Simulation summary

MACE-MPA-0 (machine-learned potential) run on YAlN2 (P4/mmm), lattice fixed to that of ScAlN2 finished: min. optical phonon freq. at Γ (imag. as negative) = -304.8 1/cm
GFN1-xTB (tight binding) run on Ge3Si (P-6m2) finished: min. optical phonon freq. at Γ (imag. as negative) = 43.86 1/cm
PET-OMat-S (machine-learned potential) run on ZrTaCSi (R3m) finished: min. optical phonon freq. at Γ (imag. as negative) = 132.8 1/cm
SevenNet-l3i5 (machine-learned potential) run on Ag2CuAl (Pmm2) finished: min. optical phonon freq. at Γ (imag. as negative) = 62.52 1/cm
r2SCAN run on β-Si3N4 (P63/m), at 10 GPa finished: min. optical phonon freq. at Γ (imag. as negative) = 177.9 1/cm
PBE run on MgInAlO4 (R3m) finished: min. optical phonon freq. at Γ (imag. as negative) = 117.0 1/cm
SevenNet-0 (machine-learned potential) run on AuCr2GaO4 (C2/m) (remark: not the ground state) finished: min. optical phonon freq. at Γ (imag. as negative) = -44.76 1/cm
MACE-MPA-0 (machine-learned potential) run on Mg3Y2P4 (P-43m) finished: min. optical phonon freq. at Γ (imag. as negative) = 94.95 1/cm
PBEsol run on YSc2InN4 (I-4m2) finished: min. optical phonon freq. at Γ (imag. as negative) = 139.4 1/cm
SevenNet-l3i5 (machine-learned potential) run on ZrNbN2 (P4/mmm) finished: min. optical phonon freq. at Γ (imag. as negative) = 105.8 1/cm
r2SCAN run on SrIn2As2 (P6_3/mmc), uniaxial strain ∥ [11-20]: -3.6%, transverse dimensions constant finished: min. optical phonon freq. at Γ (imag. as negative) = 31.89 1/cm
CHGNet 0.3.0 (machine-learned potential) run on W3MoO12 (Pmmm) finished: min. optical phonon freq. at Γ (imag. as negative) = -200.9 1/cm